Calculated properties

## Cs₂KInI₆ (Fm3̄m), +2.4% biaxial strain in the (001) plane, other dimensions held
DFT-r2SCAN results
mean nearest-neighbor separation: 3.283 Å
shortest center-to-vertex distance in the K coordination polyhedron: 3.344 Å
longest K–X distance (X = first-shell neighbor): 3.445 Å

## Mg₂Sb (I4/mmm)
DFT-PBEsol results
elastic stiffness c33: 79.05 GPa
elastic stiffness c44: 7.06 GPa
isotropic Poisson ratio (VRH): 0.357
longitudinal acoustic velocity (polycrystalline average): 4.144 km/s
transverse wave speed cT in a polycrystalline solid: 1.952 km/s
Debye characteristic temperature from elastic data: 229.4 K

## 3R-WS2 (R3m), +1.2% shear strain between [1-100] and [0001]
PBE+D3(BJ) results
mean nearest-neighbor separation: 2.407 Å
shortest center-to-vertex distance in the S coordination polyhedron: 2.406 Å
longest S–X distance (X = first-shell neighbor): 2.409 Å

## wurtzite SiGe
DFT-r2SCAN results
volume: 21.3 Å³ per atom

## nickeline (NiAs), +0.75% uniaxial strain along [11-20]
DFT-PBE results
density of states within about 0.2 eV of the Fermi energy: 0.602 states/eV per atom
energy relative to the unstrained structure: 0.301 meV per atom
uniaxial stress (+ tensile, − compressive): 0.798 GPa

## trigonal Mg₃As₂
LAK results
calculated minimum vertical band gap: 2.114 eV
experimental value: Mg3As2 (cubic, Ia-3): band gap 2.6 eV

## TiMoCoNi (F-43m)
DFT-PBE results
remark: without LO-TO splitting
top zone-centre optical mode: 230 cm-1

## Mg₂CdHgTe₄ (Cm), +1.5% biaxial strain in the (001) plane
MACE-MPA-0 (machine-learned potential) results
energy relative to the unstrained structure: 2.276 meV per atom
average in-plane stress (tensile positive): 0.681 GPa